[WC] intermetallic RuNiGaAl (Pmmm, orthorhombic), tin on the aluminum site, 25% Sn: density of states within about 0.4 eV of the Fermi energy = 0.410 states/eV per atom
[BEEF-vdW] BaPt3 (R-3m), La substituting for Ba, 1 in 8: density of states within about 0.4 eV of the Fermi energy = 0.492 states/eV per atom
[GGA-PBEsol] intermetallic AuGa (Pnma, orthorhombic), platinum on the gold site, 1 in 16: density of states within about 0.4 eV of the Fermi energy = 0.253 states/eV per atom
[HSE03] Sr3LiIn2 (P2/m): density of states within about 0.4 eV of the Fermi energy = 0.658 states/eV per atom